Computed values

When the (110) surface plane of Hf-Ru-Ni compound Hf₂RuNi in P4/mmm (6.8 Å thick film) is calculated with DFT-PBE, the surface energy is 1.81 J m⁻².
When the (110) α-Cr surface (8.0 Å thick film) is calculated with optB88-vdW (remark: doubtful: it includes the strain energy of another functional's geometry), the surface energy is 3.41 J m⁻². In experiments on Cr (bcc, Im-3m), the mean surface energy is 2.2 J/m².